Simulation summary

an extra Mg atom in amorphous Ta36Si14N50, relaxed from the largest voids, mean over sites / PBEsol on r2SCAN geometries (remark: the same calculation in r2SCAN missed its lab check; a learned potential made the glass; some hops end in hardly any well; the glass settled further at some sites; an estimate, as the glass settled further at some sites; single hops understate the barrier to diffusion) / saddle-point energy of the lowest-barrier hop relative to bulk Mg: 1.15 eV
Ti interstitial in a-TaN, geometry-optimized from the largest cavities, site average / PBEsol on r2SCAN geometries (remark: the same calculation in r2SCAN missed its lab check; a learned potential made the glass; an estimate, as the glass settled further at some sites; single hops understate the barrier to diffusion) / saddle-point energy of the lowest-barrier hop relative to bulk Ti: 0.24 eV
Re interstitial in a-Ru50Ti50, geometry-optimized from the largest cavities, site average / RPBE on r2SCAN geometries (remark: not checked against measurements; a learned potential made the glass; other atoms move most in some hops) / saddle-point energy of the lowest-barrier hop relative to bulk Re: 1.86 eV
In interstitial in a-TiN, geometry-optimized from the largest cavities, site average / r2SCAN (remark: this method missed its lab check; a learned potential made the glass; the glass settled further at some sites; single hops understate the barrier to diffusion) / saddle-point energy of the lowest-barrier hop relative to bulk In: 4.56 eV
Cu interstitial in a-Ta4N5, geometry-optimized from the largest cavities, site average / RPBE on r2SCAN geometries (remark: the same calculation in r2SCAN missed its lab check; a learned potential made the glass; the glass settled further at some sites; an estimate, as the glass settled further at some sites; single hops understate the barrier to diffusion) / saddle-point energy of the lowest-barrier hop relative to bulk Cu: 2.22 eV
Ta interstitial in a-Ta4N5, geometry-optimized from the largest cavities, site average / r2SCAN (remark: this method missed its lab check; a learned potential made the glass; the glass settled further at some sites; an estimate, as the glass settled further at some sites; single hops understate the barrier to diffusion) / saddle-point energy of the lowest-barrier hop relative to bulk Ta: 1.76 eV
Mg interstitial in a-TaN, geometry-optimized from the largest cavities, site average / PBEsol on r2SCAN geometries (remark: the same calculation in r2SCAN missed its lab check; a learned potential made the glass; an estimate, as the glass settled further at some sites; some hops end in hardly any well; single hops understate the barrier to diffusion) / saddle-point energy of the lowest-barrier hop relative to bulk Mg: 1.97 eV
an extra Re atom in amorphous Ni55W45, relaxed from the largest voids, mean over sites / PBEsol on r2SCAN geometries (remark: not checked against measurements; a learned potential made the glass; other atoms move most in some hops) / saddle-point energy of the lowest-barrier hop relative to bulk Re: 2.89 eV
Cu interstitial in a-NbN, geometry-optimized from the largest cavities, site average / RPBE on r2SCAN geometries (remark: the same calculation in r2SCAN missed its lab check; a learned potential made the glass; an estimate, as the glass settled further at some sites; the glass settled further at some sites; single hops understate the barrier to diffusion) / saddle-point energy of the lowest-barrier hop relative to bulk Cu: 2.86 eV
Sn interstitial in a-NbN, geometry-optimized from the largest cavities, site average / PBEsol on r2SCAN geometries (remark: the same calculation in r2SCAN missed its lab check; a learned potential made the glass; an estimate, as the glass settled further at some sites; the glass settled further at some sites; single hops understate the barrier to diffusion) / saddle-point energy of the lowest-barrier hop relative to bulk Sn: 3.55 eV
Y interstitial in a-Cu50Ta50, geometry-optimized from the largest cavities, site average / RPBE on r2SCAN geometries (remark: not checked against measurements; a learned potential made the glass; other atoms move most in some hops) / saddle-point energy of the lowest-barrier hop relative to bulk Y: 2.40 eV
an extra K atom in amorphous TiN, relaxed from the largest voids, mean over sites / r2SCAN (remark: this method missed its lab check; a learned potential made the glass; the glass settled further at some sites; an estimate, as the glass settled further at some sites; single hops understate the barrier to diffusion) / saddle-point energy of the lowest-barrier hop relative to bulk K: 5.05 eV
Ti interstitial in a-WSi2, geometry-optimized from the largest cavities, site average / PBEsol on r2SCAN geometries (remark: the same calculation in r2SCAN missed its lab check; a learned potential made the glass; single hops understate the barrier to diffusion) / saddle-point energy of the lowest-barrier hop relative to bulk Ti: 0.07 eV
Bi interstitial in a-Cu50Ta50, geometry-optimized from the largest cavities, site average / RPBE on r2SCAN geometries (remark: not checked against measurements; a learned potential made the glass; other atoms move most in some hops) / saddle-point energy of the lowest-barrier hop relative to bulk Bi: 2.65 eV
Pd interstitial in a-Ru70Ta30, geometry-optimized from the largest cavities, site average / PBEsol on r2SCAN geometries (remark: not checked against measurements; a learned potential made the glass; some hops end in hardly any well) / saddle-point energy of the lowest-barrier hop relative to bulk Pd: 1.94 eV
Mg interstitial in a-W2N, geometry-optimized from the largest cavities, site average / PBEsol on r2SCAN geometries (remark: the same calculation in r2SCAN missed its lab check; a learned potential made the glass; the glass settled further at some sites; an estimate, as the glass settled further at some sites; single hops understate the barrier to diffusion) / saddle-point energy of the lowest-barrier hop relative to bulk Mg: 1.60 eV
an extra Nb atom in amorphous Ti37Al27C36, relaxed from the largest voids, mean over sites / RPBE on r2SCAN geometries (remark: the same calculation in r2SCAN missed its lab check; a learned potential made the glass; an estimate, as the glass settled further at some sites; other atoms move most in some hops; single hops understate the barrier to diffusion) / saddle-point energy of the lowest-barrier hop relative to bulk Nb: 1.34 eV
an extra Au atom in amorphous Cu50Zr50, relaxed from the largest voids, mean over sites / RPBE on r2SCAN geometries (remark: not checked against measurements; a learned potential made the glass; other atoms move most in some hops) / saddle-point energy of the lowest-barrier hop relative to bulk Au: 0.21 eV